DFT results

LAK on r2SCAN geometries gives an O atom (bonded to 3 In and 1 Zn at 1.93 to 2.27 Å) in amorphous In-Ga-Zn oxide (In:Ga:Zn = 3:2:1) (defect-free, quenched sample 1) (remark: such values missed their lab check; a learned potential made the glass) a C_Q (e²qQ/h) of ¹⁷O of 1.74 MHz.
rev-vdW-DF2//r2SCAN+rVV10 gives H2 adsorbed on methylated amorphous SiO2 (a model of SiOCH), with 2.8 Si-CH3 and 1.4 OH per nm², carrying the product of O-H* + Ru(EtCp)2 → O-Ru(EtCp)* + EtCpH (slab cell with a surface area of 1.45 nm²) (remark: not checked against measurements; one patch of a glass that a learned potential made; the precursor's own reaction is doubtful; the slab may have a lower form) an adsorption energy for molecular (undissociated) adsorption, negative if favourable of -0.43 eV.
HSE06-D3(BJ)//r2SCAN+rVV10 predicts that the etch step *Hf + *OH + HF(g) → *Hf-F + H2O(g) (HF turning OH into H2O) on monoclinic HfO2(001), hydroxylated, with 7.6 bridging OH groups per square nanometre (A = 1.06 nm² per surface cell) (remark: not checked against measurements; a better way to the gas may need less) has a ΔE_des of the gaseous product of 0.60 eV.
LDA on r2SCAN+rVV10 geometries predicts that the (11-20)-plane 180° domain wall of wz-AlN (armchair inversion domain boundary, +2% biaxial strain perpendicular to the c axis) (remark: not checked against measurements) has a wall energy of 276.2 mJ/m² and a ΔE‡ for a one-step displacement of the whole domain wall, per wall area of 233.3 mJ/m².
rev-vdW-DF2 predicts that MoO2I2 adsorbed on the (110) facet of Mo3Si with Si as the terminating layer (remark: this method missed its lab check) has an adsorption energy (negative values indicate binding) of -3.93 eV and an E_form using solid Mo and HI, H2O and H2 gases as references of -4.51 eV.
transition-state theory on ωB97M-V//r2SCAN+rVV10 with a CCSD(T) cluster correction predicts that the etch step (*Si)GeH3 + HCl(g) → *SiH + GeH3Cl(g) (HCl breaking the last Ge-Si back bond) on Si(111) with a full layer of H, one on each top Si atom (A = 1.15 nm² per surface cell) (remark: r2SCAN+rVV10 missed its lab check on barriers) has a log10 of the rate of passing over the activation barrier in s⁻¹ per available site, gas reactant at 1 Torr, 25 °C of -26.4, a log10 of the rate of passing over the activation barrier in s⁻¹ per available site, gas reactant at 1 Torr, 250 °C of -14.0, a log10 of the rate of passing over the activation barrier in s⁻¹ per available site, gas reactant at 1 Torr, 600 °C of -7.3 and a lg(k/s⁻¹) at 25 °C, reactant already adsorbed of -19.7.
DFT-r2SCAN predicts that Ti replacing Ni at the coincidence interface of NiAl(110) with O-terminated α-quartz SiO2(0001) (Ni-site substitutional solute 1.6 Å off the interface plane, 1 solute per 1.74 nm², 15:8 surface-cell ratio, 30° in-plane rotation, SiO2 under 2.9% and 0.8% strain) (remark: not checked against measurements; an idealized interface, with no sites tried inside the SiO2; the partner has distorted) has an E_seg vs. substitutional solute in bulk NiAl (E_seg < 0: segregation favored) of -2.32 eV.
RPBE predicts that Sb substituting for Si at the Σ5 (310)[001] symmetric tilt grain boundary in fluorite CoSi2 (one solute atom per 0.89 nm²) (remark: not checked against measurements) has a solute binding energy at the most stable site relative to a substitutional site in bulk CoSi2, negative if bound of -0.72 eV.
RPBE//r2SCAN+rVV10 gives the removal of one surface atom as Ru(g) on N adsorbed on clean RuAl(110), coverage 8.0 nm⁻² (A = 1.00 nm² per surface cell) (remark: not checked against measurements; an upper bound; r2SCAN+rVV10's magnetism here may be an artefact; this coverage is unstable against its neighbours, or a lower structure was missed) a removal energy at the easiest site found, with any ligands taken from the surface of 6.56 eV.
DFT-HSE06 gives Br replacing O in rutile (TiO2) (remark: this method missed its lab check on levels) an emission FWHM at 300 K for hole capture in charge state 0 of 0.64 eV.
PBE0-D3(BJ) on r2SCAN+rVV10 geometries predicts that one Ar atom in a-Si:H supercell of composition H12Si108 (hydrogen atomic fraction 10%) (lowest-energy solute site in one amorphous cell, centred 2.83 Å from the nearest atom of the solute-free host, minimum solute–host separation r(Ar–Si) = 2.98 Å) (remark: not checked against measurements; a learned potential made the glass) has an energy of solution from the gas phase (negative if energetically favourable) of 0.48 eV.
rev-vdW-DF2 predicts that the dissociation of adsorbed SiCl3CH3 into adsorbed CH3 and SiCl3 on the Si-terminated (112) surface of tetragonal MoSi2 (remark: not checked against measurements) has an energy change of the surface reaction, each species adsorbed on its own of -1.07 eV.
PBE0-D3(BJ)//ωB97X-D3(BJ) predicts that the gas-phase dissociative electron attachment e⁻ + Ir(Me-amd)2 → Ir(Me-amd)⁻ (rearranged) + Me-amd (Me-amd: N,N'-dimethylacetamidinato) (remark: not checked against measurements; includes a large, rough spin-orbit shift) has a thermodynamic threshold (T = 0 K) of 4.25 eV.
DFT-r2SCAN gives O interstitial defect in amorphous InGaZnO4 (at a site where it rests at charge 0 as a peroxide ion, with O bonded to Ga at 1.85 Å, In at 2.28 Å, In at 2.29 Å, and O bonded to Zn at 1.96 Å, In at 2.22 Å) (remark: a learned potential made the glass; not checked against measurements, and a related check on crystals missed; one site in one model) an ε(0/−2) − E_v of 0.54 eV.
rev-vdW-DF2 gives free-standing 2H-MoS2 monolayer with Re at the S site (remark: a lower bound, as the guest's own compounds aren't counted; not checked against measurements) a defect formation energy in the neutral charge state, Mo-rich limit, hcp Re reference of 4.99 eV and a defect formation energy in the neutral charge state, S-rich limit, hcp Re reference of 6.33 eV.
LAK on r2SCAN geometries gives an In atom (bonded to 5 O at 2.02 to 2.21 Å) in amorphous-phase In2O3 (sample 1, generated by quenching, no defect introduced) (remark: such values missed their lab check, which had only other elements; a learned potential made the glass) a QCC C_Q for In-115 of 199 MHz.